First-principles data

With r2SCAN+rVV10, we obtain for Na2SeO4 (sodium selenate) [Fddd] a net magnetization of 0.0 Bohr magnetons per atom.
With GGA-PBEsol, we obtain for NiBe2Al4 [Cmcm] a net magnetization of 0.0 Bohr magnetons per atom.
Calculations on MnTcN [P63mc] with r²SCAN yield a net magnetization of 0.0 Bohr magnetons per atom.
With r²SCAN, we obtain for Sc4TiB4N3 [P-3m1] a net magnetization of 0.0 Bohr magnetons per atom.
With r2SCAN+rVV10, we obtain for Ga2Te5 (digallium pentatelluride) [P4/nnc] a net magnetization of 0.0 Bohr magnetons per atom.
Calculations on ReRh3Be16Al4 [P-43m] with r²SCAN yield a net magnetization of 0.0 Bohr magnetons per atom.
With r²SCAN, we obtain for Rb3KBa4Ti4Nb4O24 [Cm] a net magnetization of 0.0 Bohr magnetons per atom.
With r2SCAN+rVV10, we obtain for Ag2HgSnTe2Se2 [C2] a net magnetization of 0.0 Bohr magnetons per atom.
Calculations on NaCdBSe3 [Cc] with r2SCAN+rVV10 yield a net magnetization of 0.0 Bohr magnetons per atom.
Calculations on Sc5Pt2Au3PbSn2Bi2 [P63mc] with HSE yield a net magnetization of 0.0 Bohr magnetons per atom.
With r²SCAN, we obtain for Ti2Nb2C3N [R-3m] a net magnetization of 0.0 Bohr magnetons per atom.
With r²SCAN, we obtain for SiO2 [P-421m] a net magnetization of 0.0 Bohr magnetons per atom.